PbI2 (#58) | r2SCAN+rVV10 | net magnetic moment μ 0.00 μ_B/atom
InAlCl4 (Pnma) | HSEsol | net magnetic moment μ 0.00 μ_B/atom
Mn3Co2As5 (#166) | r2SCAN | shear elastic modulus 54 GPa | elastic modulus (E) 139 GPa
Bi3SbS6(10-3) surface (#11) | r2SCAN+rVV10 | surface energy per unit area 0.32 J/m^2
SrCaLaBiO6 (#7) | the study of doping limits (r2SCAN, against HSE06's band edges) | n-type pinning energy below the CBM 1.40 eV | p-type doping limit above the VBM 1.87 eV
AuTaNb2O8 (#15) | HSE06 | calculated band gap 2.88 eV
MgCu3 (R3m), (0001) surface | r2SCAN | surface energy per unit area 1.38 J/m^2
Co2Ni3Sb (P63/m) | r2SCAN | incompressibility 109 GPa
ordered HfGa0.5Al0.5(010) surface (#14) | r2SCAN | E_vac − E_F 4.64 eV
ordered InAs0.25P0.75 (#121), hydrogen in an interstitial position | a hydrogen-like model (on r2SCAN's band mass) (remark: a hydrogen-like estimate) | donor ionization energy 0.01 eV | ionisation energy of the defect's deepest level with respect to the closer band edge 0.01 eV
YSc3O6 (#206) | r2SCAN | shear elastic modulus 79 GPa | elastic modulus (E) 207 GPa
ThB2C2 (#127) | r2SCAN | shear elastic modulus 146 GPa | elastic modulus (E) 353 GPa
rock-salt CaO (Fm-3m), (100) surface | the study of adsorption in HSE06+D4 (starting from r2SCAN's structures) | E_ads(F) from HSE06+D4 1.12 eV
Mo2P (Pnma), (011) surface | RPBE | RPBE E_ads(N2, molecular) -0.77 eV
AgNb3O8 (#15) | the study of doping limits (r2SCAN, against HSE06's band edges) | p-type doping limit above the VBM 0.72 eV | n-type pinning energy below the CBM 1.23 eV
K2TaNbO6(001) surface (#99) | r2SCAN (remark: may be polar) | surface energy per unit area 0.87 J/m^2
beta′-MoO3 (P21/c), element: O | r2SCAN+U | E_f(V_O) at the surface 2.75 eV
La4Nb6O19 (#23) | HSE06 | calculated direct gap E_g^dir 1.28 eV
Y7CmB16 (#191) | r2SCAN | incompressibility 165 GPa
BaPtSb (#187) | r2SCAN+rVV10 | E_f -1.07 eV per atom
VW3C4 (P63/mmc) | PBEsol | E_f -0.23 eV per atom
V2O5 (#9) | r2SCAN | net magnetic moment μ 0.00 μ_B/atom
Sr2ZrTiS6 (#14) | r2SCAN+rVV10 | V/N 22.2 Å^3/atom
Ba18Y11BiMo6O54 (P-1) | HSE06 | calculated band gap with SOC 0.93 eV